Formula	Symmetry	System	Theory	Result	experiment
B2 MnZn	-	under biaxial strain of +1.6% in the (001) plane, other dimensions fixed	optB88-vdW	density of states within about 0.4 eV of the Fermi energy 0.675 states/eV per atom; largest local magnetic moment (spin contribution) 3.350 μ_B	unstrained Mn0.50Zn0.50 (alloy, β1, CsCl type, Pm-3m): ordered moment 3.4 μB (for Mn, canted, total Mn moment, neutron diffraction)
C2 Ge1 Si3	P3m1	at 1.5 GPa	DFT (LDA)	density of states within about 0.4 eV of the Fermi energy 0.205 states/eV per atom	-